| compound | system | theory | remark | infrared intensity lost (per cell, as that of one line of the same height) [km/mol] |
|---|---|---|---|---|
| (101) surface of α-cristobalite SiO₂ with 4.9 Q³ silanols/nm² | loss peak (mostly the Si-O stretch of O bonded to Hf and Si) in the infrared difference spectrum (after less before, reacting groups only, field normal to the surface, 20 cm-1 line width) of the step O-HfCl3* + N2H4 → O-HfCl2(NHNH2)* + HCl (earlier: HfCl4 binds at O-H and loses Cl as HCl), 1.6 nm² per periodic cell | r²SCAN+rVV10 | not checked against measurements; the product may have lower forms | 270 |